DFT results

| Compound | Case | Method | Remark | Thermochemical threshold energy at 0 K [eV] |
|---|---|---|---|---|
| the gas-phase ion-pair formation e⁻ + PtBr(CO)2 → PtBr(CO)⁻ + CO⁺ + e⁻ | - | ωB97M-V//ωB97X-D3(BJ) | not checked against measurements; unsure, as CCSD(T) disagrees | 11.71 |
| gas-phase dissociative ionization e⁻ + HfCp2F2 → HfCpF2⁺ + Cp + 2 e⁻ | - | r2SCAN-D4//ωB97X-D3(BJ) | not checked against measurements | 10.63 |
| the gas-phase ion-pair formation e⁻ + TiH2Cl2 → TiHCl2⁺ + H⁻ + e⁻ | - | r2SCAN-D4//ωB97X-D3(BJ) | not checked against measurements; a ground state's spin is unsure | 10.10 |
| electron-induced dipolar dissociation of gaseous CClI into Cl⁻ and CI⁺ | - | CCSD(T)//ωB97X-D3(BJ) | not checked against measurements | 8.19 |
| gas-phase dissociative ionization e⁻ + ZnEt(NEtMe) → ZnEt + NEtMe⁺ (rearranged) + 2 e⁻ | - | ωB97M-V//ωB97X-D3(BJ) | not checked against measurements | 8.14 |
| the gas-phase ion-pair formation e⁻ + HOCH2CH2OH → HOCH2CH2O⁺ (rearranged) + H⁻ + e⁻ | parent molecule: ethylene glycol | PBE0-D3(BJ)//ωB97X-D3(BJ) | not checked against measurements | 10.18 |
| electron-induced dipolar dissociation of gaseous CF$_2$ClBr into F⁻ and CFClBr⁺ | - | B2GP-PLYP-D3(BJ)//ωB97X-D3(BJ) | not checked against measurements | 9.46 |
| electron-induced dipolar dissociation of gaseous MoOCl$_4$ into Cl⁻ and MoOCl$_3$⁺ | - | ωB97M-V//ωB97X-D3(BJ) | not checked against measurements | 7.09 |
| gas-phase dissociative electron attachment e⁻ + Si(vinyl)Cl2 → SiCl2 + C2H3⁻ | - | ωB97M-V//ωB97X-D3(BJ) | not checked against measurements | 1.53 |
| gas-phase dissociative ionization e⁻ + NtBu → tBu⁺ + N + 2 e⁻ | parent molecule: tert-butylnitrene | ωB97M-V//ωB97X-D3(BJ) | not checked against measurements | 9.73 |
| gas-phase dissociative ionization e⁻ + SnMe2I → SnMe2⁺ + I + 2 e⁻ | - | r2SCAN-D4//ωB97X-D3(BJ) | not checked against measurements | 9.58 |
| appearance of Br⁺ from gaseous CBrI under electron impact (co-products: CI + 2 e⁻) | - | B2GP-PLYP-D3(BJ)//ωB97X-D3(BJ) | this method's mean absolute error is over its lab check's limit | 14.35 |
| the gas-phase dissociative ionization e⁻ + Fe(CO)3(OH2) → Fe(CO)2(OH2) + CO⁺ + 2 e⁻ | - | B2GP-PLYP-D3(BJ)//ωB97X-D3(BJ) | not checked against measurements; spin-contaminated | 15.87 |
| the gas-phase dissociative electron attachment e⁻ + NbF4(NCO) → NbF4 + NCO⁻ | - | PBE0-D3(BJ)//ωB97X-D3(BJ) | not checked against measurements | 0.42 |
| appearance of H⁺ from gaseous NiPr$_2$ under electron impact (co-products: (CH$_3$)$_2$CHNC(CH$_3$)$_2$ + 2 e⁻) | parent molecule: diisopropylaminyl radical | B2GP-PLYP-D3(BJ)//ωB97X-D3(BJ) | not checked against measurements | 14.71 |
| e + HfCl(NH$_2$)$_3$ → Cl + Hf(NH$_2$)$_3$+ + 2e (dissociative ionization, gas phase) | - | PBE0-D3(BJ)//ωB97X-D3(BJ) | not checked against measurements | 11.22 |